{"compound": "CdLu2SiO6", "space_group": "R-3, no. 148", "method": "EV93", "average high-frequency dielectric constant": 4.119, "orientationally averaged refractive index in the long-wavelength limit": 2.030, "refractive index difference n_e − n_o": -0.100}
{"compound": "Bi4O7", "space_group": "P-1, no. 2", "system": "(001) in-plane biaxial strain of -1%", "method": "DFT-PBEsol", "remark": "doubtful", "average high-frequency dielectric constant": 7.165, "orientationally averaged refractive index in the long-wavelength limit": 2.677}